Simulation summary

formula	system	method	remark	migration barrier into a neighboring Ti vacancy [eV]
Au on Ti's site in amorphous TiSi	mean over sites	r2SCAN meta-GGA	not checked against measurements; a learned potential made the glass; only 1 site gave a value; sites were chosen for an easy hop of the host's atom	0.28
Rh substituted at the Ti position in non-crystalline Ti42Si8N50	unweighted average over sites	RPBE on r²SCAN geometries	not checked against measurements; a learned potential made the glass; some hops don't start from their lowest state; sites were chosen for an easy hop of the host's atom	0.92
Cu substituted at the Ti position in non-crystalline TiSi	unweighted average over sites	RPBE on r²SCAN geometries	not checked against measurements; a learned potential made the glass; other atoms move most in some hops; sites were chosen for an easy hop of the host's atom	0.13
Rh on Ti's site in amorphous TiB2	mean over sites	RPBE on r²SCAN geometries	not checked against measurements; a learned potential made the glass; sites were chosen for an easy hop of the host's atom	1.25